Simulation summary

According to ωB97X-D3(BJ), gaseous SeOF4⁺ (doublet, cation of: tetrafluorooxoselenium) has a min. Hirshfeld spin on one F atom of 0.00 and a highest F Hirshfeld spin population of 0.04. At the ωB97X-D3(BJ) level, gaseous [(MgF2)2]⁻ (doublet, rearranged, anion of: magnesium difluoride dimer) shows a min. Hirshfeld spin on one F atom of 0.00 and a highest F Hirshfeld spin population of 0.02. According to ωB97X-D3(BJ), gaseous Ti(MeCp)F3⁺ (doublet, cation of: trifluoro(methylcyclopentadienyl)titanium) has a min. Hirshfeld spin on one F atom of 0.01 and a highest F Hirshfeld spin population of 0.04. At the ωB97X-D3(BJ) level, gaseous Nb(vinyl)F4⁻ (doublet, anion of: tetrafluoro(vinyl)niobium) shows a min. Hirshfeld spin on one F atom of 0.00 and a highest F Hirshfeld spin population of 0.06. According to ωB97X-D3(BJ), gaseous SiMeF3⁻ (doublet, anion of: trifluoro(methyl)silane) (remark: the ion is at best metastable) has a min. Hirshfeld spin on one F atom of 0.03 and a highest F Hirshfeld spin population of 0.10.